## triclinic C36H30Br2MnO2P2 (P1, No. 1)
r2SCAN+rVV10 results
electron DOS mass m_de: 7.3 mₑ
effective density of states at the conduction band edge at 300 K: 4.9e+20 per cm³
separation between the lowest conduction band and the next one of the same spin: 0.01 eV
energy separation to the opposite-spin conduction band minimum: 0.02 eV
density of states effective mass of holes: 11 mₑ
effective valence band density of states (300 K): 9.4e+20 per cm³

## tetragonal NiScTeO6 (P42nm, No. 102)
r2SCAN+U results
electron DOS mass m_de: 15 mₑ
effective density of states at the conduction band edge at 300 K: 1.5e+21 per cm³
separation between the lowest conduction band and the next one of the same spin: 0.00 eV
effective mass of holes: 1.9 mₑ
density of states effective mass of holes: 1.9 mₑ
effective valence band density of states (300 K): 6.5e+19 per cm³

## triclinic RbLiTeO3·2H2O (P1, No. 1)
r2SCAN results
electron DOS mass m_de: 1.2 mₑ
effective density of states at the conduction band edge at 300 K: 3.4e+19 per cm³
energy of the next conduction band above the lowest one: 0.29 eV
effective mass of holes: 4.1 mₑ
density of states effective mass of holes: 9.8 mₑ
effective valence band density of states (300 K): 7.7e+20 per cm³

## LaNbRh2Bi2 (Pmn21)
r2SCAN results
electron DOS mass m_de: 1.2 mₑ
effective density of states at the conduction band edge at 300 K: 3.3e+19 per cm³
energy of the next conduction band above the lowest one: 0.00 eV
effective mass of holes: 1.7 mₑ
density of states effective mass of holes: 3.1 mₑ
effective valence band density of states (300 K): 1.4e+20 per cm³

## trigonal Sc2CHF (P3m1, No. 156)
r2SCAN results
electron DOS mass m_de: 3.9 mₑ
effective density of states at the conduction band edge at 300 K: 1.9e+20 per cm³
energy of the next conduction band above the lowest one: 2.39 eV
effective mass of holes: 1.9 mₑ
density of states effective mass of holes: 2.0 mₑ
effective valence band density of states (300 K): 7.1e+19 per cm³

## trigonal KMnTeO6 (P312, No. 149)
r2SCAN results
electron DOS mass m_de: 3.1 mₑ
effective density of states at the conduction band edge at 300 K: 1.4e+20 per cm³
separation between the lowest conduction band and the next one of the same spin: 2.48 eV
energy separation to the opposite-spin conduction band minimum: 1.60 eV
effective mass of holes: 2.2 mₑ
density of states effective mass of holes: 2.1 mₑ

## rhombohedral KNa2YBr6 (R3, No. 146)
r2SCAN+rVV10 results
electron DOS mass m_de: 16 mₑ
effective density of states at the conduction band edge at 300 K: 1.7e+21 per cm³
energy of the next conduction band above the lowest one: 0.01 eV
effective mass of holes: 16 mₑ
density of states effective mass of holes: 22 mₑ
effective valence band density of states (300 K): 2.5e+21 per cm³

## Ca4MnN4 (Pnma)
r2SCAN results
electron DOS mass m_de: 9.4 mₑ
effective density of states at the conduction band edge at 300 K: 7.3e+20 per cm³
separation between the lowest conduction band and the next one of the same spin: 0.00 eV
effective mass of holes: 7.7 mₑ
density of states effective mass of holes: 5.8 mₑ
effective valence band density of states (300 K): 3.5e+20 per cm³

## triclinic CaH2Br2 (P-1, No. 2)
r2SCAN results
electron DOS mass m_de: 3.4 mₑ
effective density of states at the conduction band edge at 300 K: 1.6e+20 per cm³
energy of the next conduction band above the lowest one: 0.04 eV
effective mass of holes: 2.3 mₑ
density of states effective mass of holes: 5.5 mₑ
effective valence band density of states (300 K): 3.2e+20 per cm³

## monoclinic Na3YCl6
r2SCAN+rVV10 results
electron DOS mass m_de: 14 mₑ
effective density of states at the conduction band edge at 300 K: 1.2e+21 per cm³
energy of the next conduction band above the lowest one: 0.00 eV
effective mass of holes: 4.1 mₑ
density of states effective mass of holes: 4.8 mₑ
effective valence band density of states (300 K): 2.7e+20 per cm³

## trigonal FeGa2S4
r2SCAN+rVV10 results
electron DOS mass m_de: 7.6 mₑ
effective density of states at the conduction band edge at 300 K: 5.3e+20 per cm³
separation between the lowest conduction band and the next one of the same spin: 0.00 eV
effective mass of holes: 6.2 mₑ
density of states effective mass of holes: 9.3 mₑ
effective valence band density of states (300 K): 7.1e+20 per cm³

## monoclinic K2TbErSe4 (P2/m, No. 10)
r2SCAN+rVV10 results
electron DOS mass m_de: 1.1 mₑ
effective density of states at the conduction band edge at 300 K: 3e+19 per cm³
energy of the next conduction band above the lowest one: 0.01 eV
effective mass of holes: 0.69 mₑ
density of states effective mass of holes: 1.3 mₑ
effective valence band density of states (300 K): 3.8e+19 per cm³

## monoclinic Rb2K3NaBr6 (C2/m, No. 12)
r2SCAN+rVV10 results
electron DOS mass m_de: 0.38 mₑ
effective density of states at the conduction band edge at 300 K: 5.8e+18 per cm³
energy of the next conduction band above the lowest one: 1.97 eV
effective mass of holes: 3.6 mₑ
density of states effective mass of holes: 4.5 mₑ
effective valence band density of states (300 K): 2.4e+20 per cm³

## hexagonal Ho3CuGeS7 (P63, No. 173)
r2SCAN results
electron DOS mass m_de: 1.2 mₑ
effective density of states at the conduction band edge at 300 K: 3.1e+19 per cm³
energy of the next conduction band above the lowest one: 0.41 eV
effective mass of holes: 1.2 mₑ
density of states effective mass of holes: 2.0 mₑ
effective valence band density of states (300 K): 6.9e+19 per cm³

## Tl3MgNi2F9 (P-3m1)
r2SCAN+U results
electron DOS mass m_de: 3.2 mₑ
effective density of states at the conduction band edge at 300 K: 1.4e+20 per cm³
separation between the lowest conduction band and the next one of the same spin: 0.18 eV
effective mass of holes: 1.9 mₑ
density of states effective mass of holes: 6.0 mₑ
effective valence band density of states (300 K): 3.7e+20 per cm³

## Ba2NdNbO6 (Fm-3m)
r2SCAN results
electron DOS mass m_de: 5.4 mₑ
effective density of states at the conduction band edge at 300 K: 3.1e+20 per cm³
energy of the next conduction band above the lowest one: 0.00 eV
effective mass of holes: 2.5 mₑ
density of states effective mass of holes: 7.8 mₑ
effective valence band density of states (300 K): 5.5e+20 per cm³

## monoclinic AgPdF4 (C2/c, No. 15)
r2SCAN results
electron DOS mass m_de: 6.1 mₑ
effective density of states at the conduction band edge at 300 K: 3.8e+20 per cm³
separation between the lowest conduction band and the next one of the same spin: 0.05 eV
effective mass of holes: 8.5 mₑ
density of states effective mass of holes: 7.8 mₑ
effective valence band density of states (300 K): 5.5e+20 per cm³

## cubic Cd3BeSe4 (P-43m, No. 215)
r2SCAN+rVV10 results
electron DOS mass m_de: 0.14 mₑ
effective density of states at the conduction band edge at 300 K: 1.3e+18 per cm³
energy of the next conduction band above the lowest one: 1.80 eV
effective mass of holes: 1.1 mₑ
density of states effective mass of holes: 5.0 mₑ
effective valence band density of states (300 K): 2.8e+20 per cm³

## NaTlCdF6 (P42nm)
r2SCAN results
electron DOS mass m_de: 0.58 mₑ
effective density of states at the conduction band edge at 300 K: 1.1e+19 per cm³
energy of the next conduction band above the lowest one: 0.94 eV
effective mass of holes: 3.1 mₑ
density of states effective mass of holes: 12 mₑ
effective valence band density of states (300 K): 9.9e+20 per cm³

## rhombohedral MgNiCo3O8 (R-3m, No. 166)
r2SCAN+U results
electron DOS mass m_de: 11 mₑ
effective density of states at the conduction band edge at 300 K: 9.1e+20 per cm³
separation between the lowest conduction band and the next one of the same spin: 0.20 eV
energy separation to the opposite-spin conduction band minimum: 0.10 eV
effective mass of holes: 1.9 mₑ
density of states effective mass of holes: 3.5 mₑ

## zircon-type TmVO4
r2SCAN results
electron DOS mass m_de: 1.2 mₑ
effective density of states at the conduction band edge at 300 K: 3.4e+19 per cm³
energy of the next conduction band above the lowest one: 0.56 eV
effective mass of holes: 4.1 mₑ
density of states effective mass of holes: 5.9 mₑ
effective valence band density of states (300 K): 3.6e+20 per cm³

## monoclinic Ca3Si2As4 (C2/c, No. 15)
r2SCAN results
electron DOS mass m_de: 0.83 mₑ
effective density of states at the conduction band edge at 300 K: 1.9e+19 per cm³
energy of the next conduction band above the lowest one: 0.83 eV
effective mass of holes: 0.46 mₑ
density of states effective mass of holes: 0.61 mₑ
effective valence band density of states (300 K): 1.2e+19 per cm³

## monoclinic Ag2Cr2GeS6 (C2/m, No. 12)
r2SCAN results
electron DOS mass m_de: 3.3 mₑ
effective density of states at the conduction band edge at 300 K: 1.5e+20 per cm³
separation between the lowest conduction band and the next one of the same spin: 0.00 eV
effective mass of holes: 1.4 mₑ
density of states effective mass of holes: 2.6 mₑ
effective valence band density of states (300 K): 1e+20 per cm³

## monoclinic K2PbHgO4 (P2/m, No. 10)
r2SCAN results
electron DOS mass m_de: 0.36 mₑ
effective density of states at the conduction band edge at 300 K: 5.5e+18 per cm³
energy of the next conduction band above the lowest one: 2.73 eV
effective mass of holes: 1.8 mₑ
density of states effective mass of holes: 2.6 mₑ
effective valence band density of states (300 K): 1.1e+20 per cm³